{"formula": "TiN(111), with a full layer of O in the places of the next N, and H on one O in three", "case": "reaction O-H* + MoO2Cl2 → O-MoO2Cl* + HCl (first ligand exchange), cell cross-section 0.93 nm² parallel to the surface", "xc": "RPBE//r2SCAN+rVV10", "remark": "not checked against measurements", "reaction energy (from the separated reactants to the separated products) [eV]": 0.69, "reaction energy (from the separated reactants to the separated products, at the best site found) [eV]": 0.39, "reaction energy (from the separated reactants to the adsorbed products, before desorption) [eV]": 0.62, "desorption energy of the gaseous product [eV]": 0.07}
{"formula": "Ru growth on the Ru(0001) surface by thermal ALD with Ru(acac)3/O2/CH3OH cycles", "case": "doses: 10 Pa for 2 s then 100 Pa for 10 s then 100 Pa for 10 s, with 5 s purges, acac: acetylacetonate", "xc": "a mean-field microkinetic model on optB88-vdW//rev-vdW-DF2 (worse than guessing on published processes)", "remark": "this model missed its lab check; the model has no sink for the precursor's carbon, so any that stays limits growth; no sign that the precursor is stable", "highest temperature of the ALD window (scanned from 50 to 400 °C) [°C]": 400}
{"formula": "elemental silicon", "case": "complex formed by an As substitutional and a Zn substitutional, charge +1, spin 1, about C3v symmetry, nucleus: As with 3 Si at 2.39 Å and 1 Zn at 2.44 Å, part of the defect, 2.44 Å from the atom with the most spin", "xc": "r2SCAN on HSE06 geometries", "remark": "the ground state is unsure; probably depends on the cell's size; rough, as it's sensitive to the k-mesh; the isotropic part lacks core polarization; in a test radical the isotropic part was over 25% off the all-electron value", "isotropic ⁷⁵As hyperfine coupling a [MHz]": -9.20, "axial ⁷⁵As hyperfine coupling b (A∥ = a + 2b) [MHz]": -1.58}
{"formula": "non-crystalline InGaZnO4 formed by cooling at 270 kelvin per picosecond", "case": "Ga atom (bonded to 4 O; to 5 O without the defect; 2.81 Å from the defect) at interstitial H (charge -1; as a hydroxyl; nearest metals Ga at 2.5 Å, Ga at 2.6 Å, Zn at 2.6 Å, In at 2.7 Å and Ga at 2.8 Å)", "xc": "r²SCAN", "remark": "such values missed their lab check; a learned potential made the glass; it may ionize in a larger cell; metals trap two of the electrons, and in HSE06 such forms are almost never as stable as charge +1; includes a lasting rearrangement of the glass", "quadrupole coupling C_Q of ⁷¹Ga [MHz]": -15.3, "field-gradient asymmetry η": 0.51}
{"formula": "loss of one Cl atom from adsorbed CoCl2 to the Al/Co-terminated CoAl(110) surface, leaving CoCl* and Cl*", "xc": "RPBE//rev-vdW-DF2", "remark": "this method puts whole depositions too far uphill; the program warned about an electronic state", "reaction energy (each species adsorbed separately) [eV]": -0.81}
{"formula": "substrate-free HfO2 film 5 cation layers thick, cut parallel to the (111) plane of the cubic Fm-3m crystal", "case": "unpassivated, symmetry enforced", "xc": "r2SCAN on r2SCAN+rVV10 geometries", "remark": "not checked against measurements; keeps its phase only while its symmetry is held", "surface energy (mean of both faces) [J/m2]": 1.1, "energy relative to the bulk monoclinic (P21/c) phase [meV per cation]": 532.2, "magnitude of the difference between its faces' vacuum levels [eV]": 0.00}
{"formula": "gas-phase dissociative ionization e⁻ + SbH2Me → SbH2⁺ + CH3 + 2 e⁻", "xc": "B2GP-PLYP-D3(BJ)//ωB97X-D3(BJ)", "remark": "not checked against measurements", "thermochemical threshold energy at 0 K [eV]": 10.94}
{"formula": "loss of one H atom from adsorbed HCHO to the Co/Si-terminated CoSi2(110) surface, leaving HCO* and H*", "xc": "harmonic transition-state theory on rev-vdW-DF2", "remark": "this method missed its lab check on barriers", "log10 of the forward rate constant in s⁻¹ (200 °C)": 5.3, "log10 of the forward rate constant in s⁻¹ (300 °C)": 6.7, "log10 of the forward rate constant in s⁻¹ (400 °C)": 7.7, "log10 of the backward rate constant in s⁻¹ (300 °C, per site at unit coverages)": 11.2, "log10 of the reaction probability per collision from the gas (300 °C)": 0.0}
{"formula": "Ca2MgPd2", "sg": "Immm, #71", "xc": "r²SCAN", "remark": "not checked against measurements", "electron-phonon coupling constant λ": 0.169, "transport electron-phonon coupling constant λ_tr (along a)": 0.161, "transport electron-phonon coupling constant λ_tr (along b)": 0.173, "transport electron-phonon coupling constant λ_tr (along c)": 0.163, "logarithmic average phonon energy ω_log [meV]": 13.9}
{"formula": "h-BN", "sg": "P63/mmc", "case": "O on N's site, at the measured lattice, charge 0, spin 1/2, about Cs symmetry, nucleus: N with 3 B at 1.44 to 1.45 Å, 3.7 Å from the atom with the most spin", "xc": "PBEsol on HSE06 geometries", "isotropic ¹⁴N hyperfine coupling a [MHz]": 0.76, "axial ¹⁴N hyperfine coupling b (A∥ = a + 2b) [MHz]": 0.09, "quadrupole coupling eQVzz/h of ¹⁴N [MHz]": 0.12, "net spin on the atom (in its Voronoi cell) [electrons]": 0.001}
{"formula": "tetragonal (P42/nmc) ZrO2 with La on 18.8% of the cation sites and compensating vacancies on 4.69% of the O sites", "case": "stress-free, one quasi-random Zr26La6O61 cell", "xc": "r2SCAN+rVV10", "remark": "the tetragonal cell is distorted, and is tetragonal only on average; nearer to cubic than to tetragonal", "density [g/cm³]": 6.125, "effective polar phonon frequency [cm-1]": 252}
{"formula": "amorphous SiO2 with one OH group to six Si (modelled as Si36O75H6)", "case": "reaction Si-O + H2O → Si-OH + H-O of one molecule with one Si-O bond, at one 1.62 Å bond picked for a low product, with the attacked Si bonded to 4 O, and the leaving O to 2 Si at an angle of 152° to the bond", "xc": "rev-vdW-DF2 on r2SCAN+rVV10 geometries", "remark": "not checked against measurements; the glass is a bond-switching model", "energy of the molecule beside the bond before it reacts (relative to the free gas and the empty glass) [eV]": -0.73}
{"formula": "bare W(110) slab", "case": "reaction MoO2(acac)2 → C10H13MoO6* + H* (by C-H scission; MoO2(acac)2 = bis(acetylacetonato)dioxomolybdenum), cell footprint 1.48 nm²", "xc": "r2SCAN+rVV10", "remark": "other bonds change too", "C-H distance at the transition state (a bond that the reaction breaks) [Å]": 1.45, "lower bound on the transition state's imaginary frequency [cm-1]": 1073, "zero-point correction to the transition-state energy (relative to the separated reactants) [eV]": -0.22}
{"formula": "a-Si3N4 slab terminated by NH2 (4.3 nm⁻²) and NH (4.3 nm⁻²)", "case": "HfCl4 adsorbed on a full inhibitor layer of benzotriazole (bound by benzotriazole + NH2* → C6H4N3* + NH3; 3.4 per nm²), supercell area 1.16 nm², p_gas = 10 Pa", "xc": "transition-state theory on HSE06-D3(BJ)//r2SCAN+rVV10", "remark": "not checked against measurements; one patch of a glass that a learned potential made; the slab has a lower form; with estimated vibrations", "log10 of the equilibrium fractional coverage by the intact molecule, ignoring reactions (250 °C)": -6.1}
{"formula": "isolated neutral C–Ge atom pair", "case": "most stable electronic state found", "xc": "scalar-relativistic r2SCAN", "highest occupied orbital energy (0.4 Å apart) [eV]": -7.17, "highest occupied orbital energy (0.45 Å apart) [eV]": -9.03, "highest occupied orbital energy (0.5 Å apart) [eV]": -8.96, "highest occupied orbital energy (0.6 Å apart) [eV]": -8.69, "highest occupied orbital energy (0.7 Å apart) [eV]": -8.37, "highest occupied orbital energy (0.8 Å apart) [eV]": -8.23}
{"formula": "lead zirconate titanate 50/50", "sg": "R3m, #160", "case": "Hf-for-Zr substitution", "xc": "HSE", "remark": "this charge state isn't settled", "distance from the Hf atom to its nearest neighbour, O (charge +4) [Å]": 1.96, "displacement of the Hf atom from the lattice site (charge +4) [Å]": 0.37, "distance from the Hf atom to its nearest neighbour, O (charge 0) [Å]": 2.01, "displacement of the Hf atom from the lattice site (charge 0) [Å]": 0.02}
{"formula": "3C-SiC", "sg": "F-43m", "case": "Cr on Si's site, neutral, 2 unpaired electrons, 1e20 defects/cm³", "xc": "r2SCAN + T-matrix and Boltzmann transport", "remark": "this method missed its lab check; leaves out scattering by the defect's spin or reorientation", "mean phonon-defect scattering rate from the mass change alone (2 THz) [ns⁻¹]": 0.051, "mean phonon-defect scattering rate from the mass change alone (3 THz) [ns⁻¹]": 0.30, "mean phonon-defect scattering rate from the mass change alone (4 THz) [ns⁻¹]": 1.2, "mean phonon-defect scattering rate from the mass change alone (6 THz) [ns⁻¹]": 14, "mean phonon-defect scattering rate from the mass change alone (8 THz) [ns⁻¹]": 79, "mean phonon-defect scattering rate from the mass change alone (12 THz) [ns⁻¹]": 37}
{"formula": "the reaction HCOOH* → HCOO* + H* on Mo(110) precovered with 8.9 Cl per nm²", "case": "1.12 nm² cell", "xc": "harmonic transition-state theory on RPBE//rev-vdW-DF2", "remark": "the layer rearranges into a higher form than its reference, and a lower one may exist", "log10 of the forward rate constant in s⁻¹ (200 °C)": -2.4, "log10 of the forward rate constant in s⁻¹ (300 °C)": -0.1, "log10 of the forward rate constant in s⁻¹ (400 °C)": 1.5, "log10 of the backward rate constant in s⁻¹ (300 °C, per site at unit coverages)": 8.7}
{"formula": "gallium(III) nitride", "case": "complex formed by a F-for-N substitution and a F-for-N substitution, charge state +2, C1 symmetry", "xc": "HSE06 at r2SCAN's lattice", "mean distance from F to 2 Ga neighbours (for the defect's F with the shorter distance to its nearest Ga) [Å]": 2.051, "mean distance from F to 2 Ga neighbours (for the defect's F with the longer distance to its nearest Ga) [Å]": 2.089}
{"formula": "Sc-substituted In2O3 (Ia-3, 3.12% of In atoms replaced, dopant density 9.5×10²⁰ cm⁻³)", "case": "r2SCAN cell dimensions of the dopant-free crystal, periodic neutral dopants on 6-coordinate sites with O ligands, local point group 2, spin-orbit effects excluded", "xc": "r²SCAN", "remark": "not checked against measurements; another form is close in energy, and other methods may prefer it", "number of free carriers per dopant in the host's bands": 0.00}
{"formula": "gallium-doped Al0.75Sc0.25N, hexagonal BN-like polymorph with planarity enforced, 25% cation-site doping", "case": "fully relaxed, single Al24Sc12Ga12N48 SQS", "xc": "HSE06 on r2SCAN+rVV10 geometries", "remark": "not checked against measurements", "highest filled level relative to the wurtzite phase's (aligned at the anions) [eV]": 1.18, "lowest empty level relative to the wurtzite phase's (aligned at the anions) [eV]": -0.23}
{"formula": "normal O site near the interface of an amorphous Al2O3 film on amorphous InGaZn4O7", "case": "0.2 Å into the amorphous Al2O3 from interface 1, total charge +1, reaction: O-H → H on another O, sought towards the channel's middle", "xc": "r²SCAN", "remark": "one path at one site in one model; the reactants have a lower arrangement; only H's modes are counted; not checked against measurements", "zero-point correction to the forward barrier (with hydrogen) [eV]": -0.148, "zero-point correction to the forward barrier (with deuterium) [eV]": -0.104, "zero-point correction to the reverse barrier (with hydrogen) [eV]": -0.144, "zero-point correction to the reverse barrier (with deuterium) [eV]": -0.102, "zero-point correction to the reaction energy (with hydrogen) [eV]": -0.003, "zero-point correction to the reaction energy (with deuterium) [eV]": -0.002}
{"formula": "the reaction SiHI2* → SiI2* + H* on Si-terminated tetragonal WSi2(112)", "xc": "harmonic transition-state theory on optB88-vdW//rev-vdW-DF2", "remark": "the same calculation in rev-vdW-DF2 missed its lab check on barriers; no saddle, as the path falls straight to the products", "log10 of the forward rate constant in s⁻¹ (200 °C)": 8.1, "log10 of the forward rate constant in s⁻¹ (300 °C)": 8.8, "log10 of the forward rate constant in s⁻¹ (400 °C)": 9.3}
{"formula": "O adatom on freestanding monolayer 2H-WS2 under 2% biaxial tensile strain", "xc": "r2SCAN+rVV10", "remark": "not checked against measurements", "binding energy of the free neutral atom to the sheet (positive if bound) [eV]": 3.30}